compound	system	method	remark	result
rock-salt MgO	gallium substituting for magnesium (GaMg), charge -1, atom: Mg with 6 O at 1.95 to 2.12 Å, 4.3 Å from the defect	PBEsol ΔSCF on r2SCAN geometries	such values missed their lab check, which had only other elements; the frozen core may make Mg's shifts 10 to 20% too large	ΔE_B(Mg 2p) relative to the perfect crystal -0.72 eV
monoclinic HfO₂	carbon-magnesium pair (CO–MgHf), charge +2, on the O site with 3 Hf at 2.04 to 2.14 Å, atom: Mg with 6 O at 1.96 to 2.44 Å and 1 C at 2.34 Å, part of the defect	HSE06 ΔSCF on r2SCAN geometries	such values missed their lab check, which had only other elements; the frozen core may make Mg's shifts 10 to 20% too large	Mg 2p BE shift referenced to the magnesium-on-hafnium defect with charge -2 1.19 eV